Calculated properties

MACE-MPA-0 (machine-learned potential) predicts that Cd$_5$ZnTe$_6$ (P31m, #157) has a V/N of 35.5 Å³ per atom.
SG4 gives an YAu$_8$Al$_2$(110) slab (C2/m, #12) (4.0 Å film) an electron work function of 4.48 eV.
HSE predicts that a CsSrSbBr$_6$(11-20) slab (P312, #149) (11.4 Å film) has a specific surface energy of 0.14 J/m^2.
r²SCAN predicts that a neutral vacant Mo site (site 1 of 2) in a sheet of TaMo$_2$S$_6$ (27-atom cell) has a thickness d from the bottommost to the topmost atom of 3.163 Å, a mean radial shift ⟨Δr⟩ of the defect's first neighbours (negative if inward) of 0.072 Å and a largest host-atom relaxation distance of 0.106 Å.
HSE12s predicts that the (110) surface of ZrCu2Zn (Fm-3m) (10.8 Å film) has an electron work function of 3.94 eV.
PET-OMat-S (machine-learned potential) gives SrIr4In6 (I-42m) a lowest optical phonon frequency at Γ (imaginary shown as negative) of 35.68 1/cm.
EAM (force field) gives AgAl$_6$ (I4/mmm, #139) a Voigt–Reuss–Hill shear modulus of 27.30 GPa, a modulus of elasticity (Hill average) of 73.99 GPa, a second-order elastic constant C$_{11}$ of 123.9 GPa, a second-order elastic constant C$_{12}$ of 60.82 GPa, a second-order elastic constant C$_{13}$ of 70.77 GPa and a second-order elastic constant C$_{33}$ of 114.1 GPa.
HSE predicts that Mn substituting for Pd in PdSe2 (Pa-3) (1 in 8) (remark: doubtful: it includes the strain energy of another functional's geometry) has an energy of substitution of 1.43 eV.
GGA-PBEsol gives a SrMgAgAl$_2$(010) slab (Imm2, #44) (4.5 Å film) a density of electronic states g(E) within roughly 0.2 eV on either side of the Fermi level of 0.618 states/eV per atom.
rVV10 predicts that As$_7$P$_5$Te$_{12}$ (Cm, #8) has an AsTe–PTe mixing energy (P-3m1 endmembers as reference) of -0.418 meV/atom.
GGA-PBEsol predicts that Ba$_3$Zn$_2$Ge$_4$ (C2/m, #12) (remark: without LO-TO splitting) has a maximum zone-center phonon frequency (no LO-TO splitting) of 238 1/cm.
MACE-MPA-0 (machine-learned potential) predicts that a Mg$_2$AgAlSe$_4$(100) slab (I-42m, #121) (5.9 Å film) has a specific surface energy of 0.66 J/m^2.